Calculated properties

Task: estimate the r²SCAN + spin-orbit coupling result for holes in the valence band of Ag$_{4}$TeO$_{5}$ (I4/m) (remark: The undoped crystal's own electrons and holes change the coefficient by 10 μV/K or more up to 10¹⁹ per cm³ at 300 K, up to 10²¹ at 600 K and up to 10²¹ at 900 K, and the second set's often at heavier doping and lower temperature too. Those values, of which some even have their sign reversed, hang on the gap, and on giving electrons and holes the same relaxation time. r2SCAN usually makes a gap too narrow. HSE06 gives these bands a gap of 0.86 eV).
Answer: S at carrier concentration 1e+18 cm⁻³ and T = 600 K -120 μV/K, S at carrier concentration 1e+19 cm⁻³ and T = 600 K -111 μV/K, S at carrier concentration 1e+20 cm⁻³ and T = 600 K 44 μV/K and S at carrier concentration 1e+21 cm⁻³ and T = 600 K 214 μV/K